{"compound": "La₃AgSiSe₇", "space_group": "P6₃", "system": "missing La atom (v_La)", "method": "r²SCAN with HSE06 band edges", "remark": "further charges may be stable", "unpaired electron number in the q = +1 state": 0.00, "unpaired electron number in the q = -2 state": 1, "unpaired electron number in the q = -3 state": 0.00}
{"compound": "NaCaSiO₃(OH)", "space_group": "P2₁", "system": "missing H atom (v_H)", "method": "r²SCAN with HSE06 band edges", "unpaired electron number in the q = +1 state": 0.00, "unpaired electron number in the q = 0 state": 1, "unpaired electron number in the q = -1 state": 0.00}
{"compound": "wurtzite CdS", "space_group": "P63mc", "system": "Ag on Cd's site", "method": "r²SCAN+rVV10 with HSE06 band edges", "remark": "further charges may be stable", "unpaired electron number in the q = 0 state": 1, "unpaired electron number in the q = -1 state": 0.00}
{"compound": "YZnPO", "space_group": "R3̄m", "system": "Zr on the Y site (Zr_Y)", "method": "r²SCAN with HSE06 band edges", "unpaired electron number in the q = +1 state": 0.00, "unpaired electron number in the q = 0 state": 1, "unpaired electron number in the q = -1 state": 0.00}
{"compound": "IrPTe", "space_group": "Pbca", "system": "S on P's site", "method": "r²SCAN with HSE06 band edges", "unpaired electron number in the q = +1 state": 0.00, "unpaired electron number in the q = 0 state": 1}
{"compound": "SrYF₅", "space_group": "C2/c", "system": "La on the Sr site (La_Sr)", "method": "r²SCAN with HSE06 band edges", "unpaired electron number in the q = +1 state": 0.00, "unpaired electron number in the q = 0 state": 1, "unpaired electron number in the q = -1 state": 2}
{"compound": "Rb₂Mg₅As₄", "space_group": "Cmcm", "system": "missing As atom (v_As), site 8f at 0 0.27 0.1", "method": "r²SCAN+rVV10 with HSE06 band edges", "unpaired electron number in the q = +2 state": 1, "unpaired electron number in the q = +1 state": 0.00, "unpaired electron number in the q = 0 state": 1}
{"compound": "α-Bi2O2(SeO3)", "space_group": "Aem2", "system": "interstitial Li", "method": "r²SCAN+rVV10 with HSE06 band edges", "remark": "further charges may be stable", "unpaired electron number in the q = +1 state": 0.00, "unpaired electron number in the q = 0 state": 1}
{"compound": "ScPSe₃S", "space_group": "P1̄", "system": "Zr on the Sc site (Zr_Sc)", "method": "r²SCAN+rVV10 with HSE06 band edges", "remark": "further charges may be stable", "unpaired electron number in the q = +1 state": 0.00, "unpaired electron number in the q = 0 state": 1}
{"compound": "Mg3SeS2", "space_group": "Immm", "system": "Se vacancy", "method": "r²SCAN with HSE06 band edges", "remark": "further charges may be stable", "unpaired electron number in the q = +2 state": 0.00, "unpaired electron number in the q = +1 state": 1, "unpaired electron number in the q = 0 state": 0.00}
{"compound": "Ba2YTaO6", "space_group": "Fm-3m", "system": "K on Ba's site", "method": "r²SCAN with HSE06 band edges", "remark": "The perfect crystal gains by a distortion that a defect or a carrier set off in another calculation, so it is probably unstable at 0 K, and these numbers are for the undistorted form", "unpaired electron number in the q = +1 state": 0.00, "unpaired electron number in the q = 0 state": 1, "unpaired electron number in the q = -1 state": 0.00}
{"compound": "InTa(PO₄)₂(SO₄)", "space_group": "Cc", "system": "Ti on the Ta site (Ti_Ta)", "method": "r²SCAN with HSE06 band edges", "remark": "further charges may be stable", "unpaired electron number in the q = 0 state": 1, "unpaired electron number in the q = -1 state": 0.00, "unpaired electron number in the q = -2 state": 1}
{"compound": "BaAgScS₃", "space_group": "Pnma", "system": "Sc-on-Ba antisite defect (Sc_Ba)", "method": "r²SCAN with HSE06 band edges", "remark": "further charges may be stable", "unpaired electron number in the q = +1 state": 0.00, "unpaired electron number in the q = 0 state": 1}
{"compound": "Sr₂MgBiSb", "space_group": "Cmc2₁", "system": "O on the Sb site (O_Sb)", "method": "r²SCAN+rVV10 with HSE06 band edges", "unpaired electron number in the q = +1 state": 0.00, "unpaired electron number in the q = 0 state": 1, "unpaired electron number in the q = -1 state": 0.00}
{"compound": "CdGa₄As₄Se", "space_group": "R3m", "system": "missing Cd atom (v_Cd)", "method": "r²SCAN with HSE06 band edges", "remark": "further charges may be stable", "unpaired electron number in the q = -1 state": 1, "unpaired electron number in the q = -2 state": 0.00}
{"compound": "Hf₃SnO₈", "space_group": "P2", "system": "Nb on the Hf site (Nb_Hf), site 1a at 0 0 0", "method": "r²SCAN with HSE06 band edges", "remark": "further charges may be stable", "unpaired electron number in the q = +1 state": 0.00, "unpaired electron number in the q = 0 state": 1}
{"compound": "HfO2", "space_group": "Pca21", "system": "V on Hf's site", "method": "r²SCAN with HSE06 band edges", "remark": "further charges may be stable", "unpaired electron number in the q = +1 state": 0.00, "unpaired electron number in the q = 0 state": 1, "unpaired electron number in the q = -1 state": 2, "unpaired electron number in the q = -2 state": 3}
{"compound": "CuBSe2", "space_group": "Pna21", "system": "F on Se's site, site 4a at 0.11 0.14 0.61", "method": "r²SCAN with HSE06 band edges", "unpaired electron number in the q = +1 state": 0.00, "unpaired electron number in the q = -1 state": 0.00, "unpaired electron number in the q = -2 state": 1}
{"compound": "BiMgVO₅", "space_group": "P2₁/c", "system": "missing Mg atom (Va_Mg)", "method": "r²SCAN with HSE06 band edges", "remark": "further charges may be stable", "unpaired electron number in the q = +3 state": 1, "unpaired electron number in the q = +2 state": 2, "unpaired electron number in the q = -1 state": 1, "unpaired electron number in the q = -2 state": 0.00}
{"compound": "SbO(AsO₄)", "space_group": "P2₁2₁2₁", "system": "Sb-on-As antisite defect (Sb_As)", "method": "r²SCAN with HSE06 band edges", "unpaired electron number in the q = +1 state": 1, "unpaired electron number in the q = 0 state": 0.00}
{"compound": "B-type Sc₂O₃", "space_group": "C2/m", "system": "O self-interstitial (Oᵢ)", "method": "r²SCAN with HSE06 band edges", "unpaired electron number in the q = +2 state": 0.00, "unpaired electron number in the q = +1 state": 1, "unpaired electron number in the q = 0 state": 0.00, "unpaired electron number in the q = -2 state": 0.00}
{"compound": "V₂O₃(SeO₄)₂", "space_group": "C2/c", "system": "Si on the vanadium site (Si_V)", "method": "r²SCAN with HSE06 band edges", "unpaired electron number in the q = +3 state": 0.00, "unpaired electron number in the q = +2 state": 1, "unpaired electron number in the q = +1 state": 0.00, "unpaired electron number in the q = 0 state": 1, "unpaired electron number in the q = -1 state": 0.00}
{"compound": "SrNb2O6", "space_group": "P21/c", "system": "N on O's site, site 4e at 0.45 0.64 0.71", "method": "r²SCAN with HSE06 band edges", "unpaired electron number in the q = +3 state": 0.00, "unpaired electron number in the q = +2 state": 1, "unpaired electron number in the q = +1 state": 0.00, "unpaired electron number in the q = -1 state": 0.00}
{"compound": "Rb₂PtCl₆", "space_group": "Fm3̄m", "system": "missing Pt atom (v_Pt)", "method": "r²SCAN+rVV10 with HSE06 band edges", "unpaired electron number in the q = +2 state": 0.00, "unpaired electron number in the q = +1 state": 1, "unpaired electron number in the q = 0 state": 0.00, "unpaired electron number in the q = -1 state": 1, "unpaired electron number in the q = -2 state": 0.00}
{"compound": "kyanite (Al₂SiO₅)", "system": "Al-on-Si antisite defect (Al_Si), site 2i at 0.31 0.29 0.67", "method": "r²SCAN with HSE06 band edges", "remark": "further charges may be stable", "unpaired electron number in the q = 0 state": 1, "unpaired electron number in the q = -1 state": 0.00}
{"compound": "AgCd₂InS₄", "space_group": "I4̄2m", "system": "Cd-on-In antisite defect (Cd_In)", "method": "r²SCAN+rVV10 with HSE06 band edges", "unpaired electron number in the q = 0 state": 1, "unpaired electron number in the q = -1 state": 0.00}
{"compound": "Zn₃P₂S₈", "space_group": "P4̄n2", "system": "N on the S site (N_S), site 8i at 0.02 0.75 0.86", "method": "r²SCAN with HSE06 band edges", "remark": "further charges may be stable", "unpaired electron number in the q = 0 state": 1, "unpaired electron number in the q = -1 state": 0.00}
{"compound": "Cd3ZnSe4", "space_group": "P-43m", "system": "Se on Cd's site", "method": "r²SCAN+rVV10 with HSE06 band edges", "remark": "further charges may be stable", "unpaired electron number in the q = +2 state": 0.00, "unpaired electron number in the q = +1 state": 1, "unpaired electron number in the q = 0 state": 0.00, "unpaired electron number in the q = -2 state": 0.00}
{"compound": "marcasite FeS2", "space_group": "Pnnm", "system": "S vacancy", "method": "r²SCAN with HSE06 band edges", "unpaired electron number in the q = +1 state": 1, "unpaired electron number in the q = 0 state": 0.00, "unpaired electron number in the q = -3 state": 1}
{"compound": "Ba₂Ti₄O₉F₂", "space_group": "C2/m", "system": "O-on-F antisite defect (O_F)", "method": "r²SCAN with HSE06 band edges", "remark": "further charges may be stable", "unpaired electron number in the q = +1 state": 2, "unpaired electron number in the q = 0 state": 1, "unpaired electron number in the q = -1 state": 0.00}
{"compound": "alpha-Al2O3", "space_group": "R-3c", "system": "interstitial O", "method": "r²SCAN with HSE06 band edges", "remark": "further charges may be stable", "unpaired electron number in the q = +1 state": 1, "unpaired electron number in the q = 0 state": 0.00, "unpaired electron number in the q = -2 state": 0.00}
{"compound": "beta-CaB₄O₇", "system": "missing Ca atom (v_Ca)", "method": "r²SCAN with HSE06 band edges", "unpaired electron number in the q = -1 state": 1, "unpaired electron number in the q = -2 state": 0.00}